r2SCAN on r2SCAN+rVV10 geometries predicts that a C atom (in a molecule with no bond to the surface; bonded to 3 C) of intact adsorbed benzaldehyde on hydroxylated α-Al$_{2}$O$_{3}$(0001) surface with 15.3 bridging OH groups per nm² (coverage 0.73 per nm²) has a Bader charge on C in the ground state of 0.07 e.
DFT-LDA gives wurtzite AlN with Y on 33.3% of the cation sites ((0001) film at -1% biaxial strain, one quasi-random Al32Y16N48 cell, lowest unconstrained path found for polarization reversal in 48 formula units) (remark: not checked against measurements) a transition-state energy for polarization switching, relative to the initial polar state of 30.5 meV per formula unit.
transition-state theory on RPBE with r2SCAN+rVV10's prefactor predicts that a single C adatom on Os(0001) (remark: the same calculation in r2SCAN+rVV10 missed its lab check on barriers) has a per-path rate constant for hopping in the lowest-barrier direction at 25 °C of 0.071 s⁻¹, a per-path rate constant for hopping in the lowest-barrier direction at 100 °C of 51 s⁻¹, a per-path rate constant for hopping in the lowest-barrier direction at 250 °C of 92000 s⁻¹ and a per-path rate constant for hopping in the lowest-barrier direction at 400 °C of 5.9e+06 s⁻¹.
rev-vdW-DF2 gives the band of the Al-Cl stretch of Cl bonded to Al (one mode per cell) at the reacting site before the step O-AlCl2* + H2O → O-AlCl(OH)* + HCl (earlier: AlCl3 monomer binds at O-H and loses Cl as HCl) on OH-terminated amorphous InGaZnO$_{4}$ (6.9 OH nm⁻²) (1.2 nm² cell) (remark: such values missed their lab check in r2SCAN+rVV10; one small patch, and a learned potential made the glass) an ω$_{harm}$ of 519 cm-1.